DFT results

* HfTa₂NbO₈ (No. 44): rSCAN density of states within about 0.4 eV of the Fermi level 0.290 states/eV per atom
* Ag2SrTa2Te7 (I4/mmm): PBE density of states within about 0.4 eV of the Fermi level 0.492 states/eV per atom
* TaW₃C₂ (No. 194), at p = 12 GPa: LDA (VWN) density of states within about 0.4 eV of the Fermi level 0.663 states/eV per atom
* GaMn (No. 221): PBEsol (remark: not the ground state; doubtful) density of states within about 0.4 eV of the Fermi level 1.387 states/eV per atom
* MnNiSi (No. 62): PBE density of states within about 0.4 eV of the Fermi level 0.430 states/eV per atom, spin polarisation near the Fermi level -41.52 %, largest spin moment on one atom 3.009 μB
* rubidium graphite (RbC₈) (No. 70), at p = 4 GPa: LDA (remark: doubtful) density of states within about 0.4 eV of the Fermi level 0.177 states/eV per atom
* ordered Hf₀.₅Ti₀.₅O (No. 150): PBE density of states within about 0.4 eV of the Fermi level 0.133 states/eV per atom
* MgZn₄CuO₆ (No. 156), at the lattice parameters of MgZn₄CdO₆: RPBE density of states within about 0.4 eV of the Fermi level 0.251 states/eV per atom, spin polarisation near the Fermi level -36.44 %, largest spin moment on one atom 0.349 μB
* Zr2Ni2ZnGe (Amm2): PBE density of states within about 0.4 eV of the Fermi level 0.979 states/eV per atom, spin polarisation near the Fermi level 8.31 %, largest spin moment on one atom 0.327 μB
* MgNi2P (Pnma), -0.5% uniaxial strain along [001]: PBEsol density of states within about 0.4 eV of the Fermi level 0.386 states/eV per atom, energy relative to the unstrained cell 0.114 meV/atom, uniaxial stress, positive in tension -0.673 GPa
* Hf₈C₃N₃ (No. 12), +2% biaxial strain in (001), no Poisson relaxation: PBEsol density of states within about 0.4 eV of the Fermi level 0.439 states/eV per atom, energy relative to the unstrained cell 16.67 meV/atom, mean in-plane stress, positive in tension 9.691 GPa
* Hf₃Al₃C₅ (No. 194), +2% biaxial strain in (10-10), no Poisson relaxation: PBE density of states within about 0.4 eV of the Fermi level 0.086 states/eV per atom, energy relative to the unstrained cell 13.83 meV/atom, mean in-plane stress, positive in tension 8.901 GPa
* NiCuIn₂ (No. 10), at the lattice parameters of NiAuIn₂: PBEsol density of states within about 0.4 eV of the Fermi level 0.419 states/eV per atom
* Ti₃Mo₃Al₂C₄ (No. 164), at p = 4 GPa: PBEsol (remark: doubtful: the average over energy may be far from the value at the Fermi level itself, and can even change the other way) density of states within about 0.4 eV of the Fermi level 0.432 states/eV per atom
* Ga3O4 (Fd-3m), +0.8% uniaxial strain along [001]: PBE density of states within about 0.4 eV of the Fermi level 0.205 states/eV per atom, energy relative to the unstrained cell 0.268 meV/atom, uniaxial stress, positive in tension 0.933 GPa
* NbSiC₂ (No. 156): optB86b-vdW density of states within about 0.4 eV of the Fermi level 0.225 states/eV per atom
* Ba₂Ni₅Ge₄ (No. 12), (010) biaxial strain, ε = +0.8%: PBEsol density of states within about 0.4 eV of the Fermi level 0.594 states/eV per atom, energy relative to the unstrained cell 1.133 meV/atom, mean in-plane stress, positive in tension 1.187 GPa
* Zr₃TaSe₈ (No. 10): PBE+D3(BJ) (remark: doubtful: the average over energy may be far from the value at the Fermi level itself, and can even change the other way) density of states within about 0.4 eV of the Fermi level 0.297 states/eV per atom
* V₂STe₂ (No. 187), non-spin-polarized: optB86b-vdW density of states within about 0.4 eV of the Fermi level 1.046 states/eV per atom
* HfZr₂Ti₃N₆ (No. 8), (001) biaxial strain, ε = -3%: optB88-vdW density of states within about 0.4 eV of the Fermi level 0.351 states/eV per atom
* ScBN2 (P-6m2): LDA density of states within about 0.4 eV of the Fermi level 0.283 states/eV per atom
* Ga₈P₅Bi₂Sb (No. 160): PBEsol density of states within about 0.4 eV of the Fermi level 0.122 states/eV per atom
* CoPtSi2 (Pm), at 12 GPa: r2SCAN density of states within about 0.4 eV of the Fermi level 0.196 states/eV per atom
* V₂Pt₃SSe₉ (No. 156): PBE+D3(BJ) density of states within about 0.4 eV of the Fermi level 0.479 states/eV per atom, spin polarisation near the Fermi level 63.51 %, largest spin moment on one atom 1.409 μB
* CoCuTe₄ (No. 14), (001) biaxial strain, ε = -1.5%: PW91 density of states within about 0.4 eV of the Fermi level 0.446 states/eV per atom, energy relative to the unstrained cell 4.617 meV/atom, mean in-plane stress, positive in tension -2.236 GPa
* RuCo₃Si₈ (No. 65): PBE density of states within about 0.4 eV of the Fermi level 0.383 states/eV per atom
* La₃Ni₂ (No. 148): BLYP density of states within about 0.4 eV of the Fermi level 1.185 states/eV per atom
* ZrWAlC (No. 164), P3m1 ordering, 17% unlike pairs: rSCAN density of states within about 0.4 eV of the Fermi level 0.370 states/eV per atom
* Y₂Ni₈GaAl (No. 65), (010) biaxial strain, ε = +0.5%: LDA density of states within about 0.4 eV of the Fermi level 0.658 states/eV per atom
* ZnFeNiO₄ (No. 74): PBEsol density of states within about 0.4 eV of the Fermi level 0.497 states/eV per atom, largest spin moment on one atom 1.384 μB
* Li2SrNb2Se7 (I4/mmm): PBE density of states within about 0.4 eV of the Fermi level 0.350 states/eV per atom
* Hf₄Zr₂NbN₇ (No. 12), -1.5% axial strain in the [001] direction: PBE density of states within about 0.4 eV of the Fermi level 0.327 states/eV per atom, energy relative to the unstrained cell 2.495 meV/atom, uniaxial stress, positive in tension -4.503 GPa